Computed values

PBEsol ΔSCF on r2SCAN geometries gives the Si-H pair ($\mathrm{Si_{Y}}$–$\mathrm{H_{i}}$) in cubic yttria (Ia$\bar{3}$, cubic) (charge 0, on the Y site with 6 O at 2.28 Å, atom: O with 3 Y at 2.12 to 2.20 Å, 2.5 Å from the defect) (remark: such values missed their lab check) a core-level O 1s binding-energy shift (relative to the perfect crystal) of -0.63 eV. ωB97X-D3(BJ) gives the product adduct in the gas-phase ligand-exchange reaction of ScBr$_3$ with In(CH$_3$)$_3$ to give Sc(CH$_3$)Br$_2$ and In(CH$_3$)$_2$Br (singlet) a In-Br distance (bond that the reaction forms) of 2.72 Å and a In-Br Mayer bond order (bond that the reaction forms) of 0.41. rev-vdW-DF2 predicts that the band of the antisymmetric C-H stretch of CH2 bonded to C and N (the higher in wavenumber of 2 such; 2 modes per cell) at the reacting site after the step Hf(NEtMe)4 → Hf(NEtMe)3* + NEtMe* on bare Ge(100), with buckled dimers (p(2×2)) (1.3 nm² cell) (remark: the product may have lower forms) has a mean length of the stretching bonds of 1.107 Å. DFT-r2SCAN gives a Ga atom (bonded to 4 O; 3.60 Å from the defect) at an O vacancy (charge +2; the missing O was bonded to 2 Ga and 1 Zn; nearest metals Ga at 2.0 Å, Ga at 2.3 Å, Zn at 2.5 Å, Ga at 3.1 Å and Ga at 3.4 Å) in amorphous Ga-Zn oxide (Ga:Zn = 2:1) (remark: not checked against measurements; a learned potential made the glass; includes a lasting rearrangement of the glass; without the cell's charged background, about 0.2 eV higher per unit of positive charge; with the core hole its sign may differ) an initial-state Ga 1s binding-energy shift (relative to its element's mean in the defect-free film) of 0.26 eV and an initial-state Ga 1s binding-energy shift (relative to the same atom without the defect) of 0.47 eV.